SrLa₂Si₆ (No. 191) by r²SCAN => bandwidth of hyperbolic dispersion 0.00 eV, mean imaginary part of the interband dielectric function from 800 to 2500 nm 39
Ca₂Pd₂Hg (No. 71) by r²SCAN => bandwidth of hyperbolic dispersion 0.00 eV, mean imaginary part of the interband dielectric function from 800 to 2500 nm 18
Sc₄NiRh₃ (No. 123) by r²SCAN => bandwidth of hyperbolic dispersion 0.00 eV, mean imaginary part of the interband dielectric function from 800 to 2500 nm 35
La₂MgRh₃Ge₄ (No. 115) by r²SCAN => bandwidth of hyperbolic dispersion 0.00 eV, mean imaginary part of the interband dielectric function from 800 to 2500 nm 37
Ca₂Cu₂Zn₁₅ (No. 166) by r²SCAN => bandwidth of hyperbolic dispersion 0.00 eV, mean imaginary part of the interband dielectric function from 800 to 2500 nm 57
GeIrSe₄ (No. 12) by r²SCAN+rVV10 => bandwidth of hyperbolic dispersion 0.00 eV, mean imaginary part of the interband dielectric function from 800 to 2500 nm 9.4
Hf₃Pd₄Zn₄ (No. 71) by r²SCAN => bandwidth of hyperbolic dispersion 0.00 eV, mean imaginary part of the interband dielectric function from 800 to 2500 nm 46
Re₂C (No. 194) by r²SCAN => bandwidth of hyperbolic dispersion 0.00 eV, mean imaginary part of the interband dielectric function from 800 to 2500 nm 8.1